First-principles data

| crystal | system | functional | remark | result |
|---|---|---|---|---|
| B_C with added H near the interface of SiO2 on the 4H polytype of SiC, (11-20) face | interface 1, 2.2 Å inside the 4H-SiC | DFT-HSE06 | one site in one model | net spin moment, q = 0 0.00 μB |
| Si dangling bond (backed by three O) with added H near the interface of SiO2 on Si(001) under 1.5% biaxial compression | a-SiO2 side of interface 2, d = 3.3 Å | DFT-HSE06 | one site in one model | net spin moment, q = 0 0.00 μB |
| Al on Hf's site near the interface of monoclinic HfO2(001) on amorphous SiO2 | 0.6 Å into monoclinic HfO2 from interface 2, site bonded to 7 O | DFT-HSE06 | one site in one model | net spin moment, q = -1 0.00 μB; nearest-neighbor distance of the Al atom, to O, charge state -1 1.709 Å; q_IAO(Al), charge state -1 1.32 e |
| S substituted for the threefold-coordinated N of a dangling bond backed by three Ga, near the interface of Si3N4 with the polar faces of GaN | Si3N4/GaN interface 2, nitrogen-polar (000-1) orientation of the GaN, 1.0 Å into the GaN | DFT-HSE06 | one site in one model | net spin moment, q = 0 0.00 μB; nearest-neighbor distance of the S atom, to Ga, charge state 0 2.207 Å; q_IAO(S), charge state 0 -0.16 e |
| Ga on As's site near the interface of Al2O3 on In0.5Ga0.5As(110) | 3.1 Å into the In0.5Ga0.5As from interface 1, the upper (110) face of In0.5Ga0.5As against Al2O3, at a site bonded to 2 Ga + 2 In | DFT-HSE06 | one site in one model | net spin moment, q = +1 1 μB; shortest bond length of the Ga atom, to Ga, charge state +1 2.525 Å; q_IAO(Ga), charge state +1 -0.27 e; largest local magnetic moment by Hirshfeld analysis, on Ga, charge state +1 0.22 μB |
| an N vacancy with added Cl near the interface of Al2SiO5 on GaN(0001) | 1.5 Å into the GaN from interface 1, the Ga face, (0001), of GaN against Al2SiO5 | DFT-HSE06 | one site in one model | net spin moment, q = +2 0.00 μB; nearest-neighbor distance of the Cl atom, to Ga, charge state +2 2.315 Å; q_IAO(Cl), charge state +2 0.02 e |
| O vacancy with added H near the interface of orthorhombic Hf0.5Zr0.5O2(100) on amorphous SiO2 | in o-Hf0.5Zr0.5O2, 3.0 Å away from interface 1 | DFT-HSE06 | one site in one model; the passivant doesn't stay bonded at the defect; its depth differs with its charge | net spin moment, q = +3 0.00 μB; nearest-neighbor distance of the H atom, to O, charge state +3 0.969 Å; q_IAO(H), charge state +3 0.40 e |